compound & space group & method & remark & volume per atom [A^3/atom] \\
\hline
LaCo & P21/m & GGA-PBEsol & doubtful: it relaxed to a cell whose proportions differ from the given one's by over 8% & 21.0 \\